Formula & Symmetry & Case & Theory & Remark & Result \\
\hline
O interstitial in amorphous InGaZnO$_{4}$ & - & at a site where it rests at charge 0 as a peroxide ion, with O bonded to Ga at 1.86 Å, Ga at 2.25 Å, and O bonded to Zn at 1.92 Å, Fermi level at the conduction band minimum, against ½O2 & HSE06 & a learned potential made the glass; not checked against measurements, and a related check on crystals missed; a single hole may be bound too weakly; one site in one model; includes a lasting rearrangement of the glass & E^f (q = -1) -0.17 eV \\
monoclinic HfO2 & P21/c & vacancy of O next to interstitial H, charge -2, spin 1/2, on the O site with 4 Hf at a mean 2.20 Å, about C1 symmetry, nucleus: O with 4 Hf at 2.11 to 2.27 Å, 2.27 Å from the atom with the most spin & HSE06 & the sign means little, as η is near 1 & e²qQ/h for ¹⁷O -0.46 MHz; nuclear quadrupole coupling asymmetry η 0.98 \\